Simulation summary

Crystal  Functional  d(Mo_ads–N_surf), shortest [Å]  Shortest bond from adsorbate Mo to surface Mo [Å]  d(C_ads–Mo_surf), shortest [Å]  d(O_ads–Mo_surf), shortest [Å]  max. Mo-C bond length (adsorbate) [Å]  max. C-O bond length (adsorbate) [Å]
Mo(NH<sub>3</sub>)(CO)<sub>4</sub> adsorbed on the Mo/N-terminated (001) surface of β-Mo<sub>2</sub>N  rev-vdW-DF2  2.10  2.77  2.10  2.19  2.38  1.34